First-principles data

Crystal	Space group	System	Theory	Remark	E_form [eV]
NbVMo₈Si₆	C2, no. 5	v_{Si} (q = 0) defect (next to 8 Mo, 1 Nb and 1 V), 32-atom cell, μi = μi(pure element)	DFT-PBEsol	-	3.6
SnCl2	C2/m	neutral Sn interstitial, 27-atom cell, Cl-rich	DFT-r2SCAN	doubtful: it includes the strain energy of another functional's geometry	4.6